DFT results

Crystal  Space group  Method  Result
Hg5Ni3O8  R-3m  DFT-r2SCAN  crystal density 9.77 g/cc; energy relative to competing phases 68 meV atom⁻¹; cohesive energy 3.07 eV per atom
titanium indium germanide TiIn2Ge  I4/mmm  DFT-r2SCAN  crystal density 7.48 g/cc; energy relative to competing phases 267 meV atom⁻¹; cohesive energy 3.40 eV per atom; D(EF) 0.54 per eV per atom
gold gallium titanium sulfide AuGaTiS4  P21/c  r2SCAN+rVV10  crystal density 4.77 g/cc; energy relative to competing phases 25 meV atom⁻¹; cohesive energy 4.37 eV per atom; D(EF) 0.09 per eV per atom
AuSbS3  P-1  r2SCAN+rVV10  crystal density 6.00 g/cc; energy relative to competing phases 41 meV atom⁻¹; cohesive energy 3.32 eV per atom
SiP2N4S  P21  r2SCAN+rVV10  crystal density 2.88 g/cc; energy relative to competing phases 41 meV atom⁻¹; cohesive energy 4.91 eV per atom
chromium vanadium telluride CrVTe4  P2/m  r2SCAN+rVV10  crystal density 6.54 g/cc; energy relative to competing phases 69 meV atom⁻¹; cohesive energy 3.51 eV per atom; D(EF) 0.51 per eV per atom
tin selenide SnSe3  P-3m1  r2SCAN+rVV10  crystal density 5.73 g/cc; energy relative to competing phases 52 meV atom⁻¹; cohesive energy 3.17 eV per atom
silver bismuth telluride AgBi2Te4  Pm  r2SCAN+rVV10  crystal density 7.75 g/cc; cohesive energy 2.81 eV per atom; D(EF) 0.043 per eV per atom